Computed values

We ran r²SCAN+rVV10 on r²SCAN geometries on an excess Ru atom in non-crystalline Nb$_{2}$O$_{5}$ (q = +4, midgap Fermi level, mean over the most stable site in each supercell) (remark: not checked against measurements; a learned potential made the glass; the glass settled further in some cells) and found that its E$_{sol}$ vs. bulk Ru is -0.22 eV and its solution energy relative to an isolated Ru atom is -6.89 eV.
We ran optB86b-vdW on r²SCAN geometries on La replacing Al (LaAl) in Al$_{3}$Ti (I4/mmm) (most favorable crystallographically distinct site, rich conditions limited only by the pure elements or spontaneous vacancies, no other intermetallics or compounds included) (remark: not checked against measurements) and found that its solution energy of La under Ti-rich conditions, relative to bulk La is 1.66 eV and its solution energy of La under Al-rich conditions, relative to bulk La is 2.20 eV.
We ran HSE06 on r²SCAN geometries on an extra Co atom in amorphous HfSiO4 (charge -1, Fermi level at mid-gap, mean over cells' lowest sites) (remark: not checked against measurements; a learned potential made the glass; an electronic state is unsure; this method may prefer other sites) and found that its solution energy relative to an isolated Co atom is 0.42 eV.
We ran r²SCAN on r²SCAN+rVV10 geometries on one NO molecule in borophosphosilicate glass (BPSG) with 3 B and 2 P atoms per 14 Si atoms (Si$_{28}$B$_{6}$P$_{4}$O$_{75}$ cell) (most favorable site in one cell, center to nearest glass atom 2.89 Å before insertion, shortest contact after insertion 2.78 Å for N–O) (remark: not checked against measurements; the glass is a bond-switching model; the search can miss sites where the gas takes an electron or reacts) and found that its incorporation energy relative to the isolated gas species (negative if bound) is -0.12 eV.
When W in an interstitial position (W$_{\mathrm{i}}$) in TiSi$_{2}$ (Fddd) is calculated with PBEsol on r²SCAN geometries (remark: not checked against measurements; it pushes an atom of Ti off its site), the impurity formation energy of W with μ_W = E$_{bulk}$(W) is 3.35 eV.
We ran DD-PBE0 on r²SCAN geometries on an extra K atom in hydrogenated amorphous silicon carbonitride (SiCN:H) with 21% H (charge +1, Fermi level at mid-gap, mean over cells' lowest sites) (remark: not checked against measurements; the glass is a bond-switching model; the guest binds to a flaw of the glass in some cells; the glass settled further in some cells) and found that its solution energy relative to an isolated K atom is -1.74 eV.
When H at a vacancy trap on the Ti sublattice of TiC (Fm$\bar{3}$m) (H coordinated to 5 Ti, host C in off-lattice positions, vacancy formation energy included, H referenced to H$_{2}$ gas and removed Ti to elemental Ti) is calculated with r2SCAN (remark: not checked against measurements), the E$_{sol}$ (no ZPE) is 5.66 eV and the zero-point-corrected energy of solution ΔE$_{sol}$ is 5.69 eV.
We ran RPBE on rescaled r²SCAN geometries on O in an interstitial position (O$_{\mathrm{i}}$) in Ag (Fm$\bar{3}$m) (O absorbed from O$_{2}$ gas into its preferred site, coordinated to 6 Ag) (remark: the same calculation in r2SCAN missed its lab check on heats of solution) and found that its E$_{sol}$ (no ZPE) is 0.50 eV and its ΔE$_{sol}$ (with r2SCAN ZPE correction) is 0.51 eV.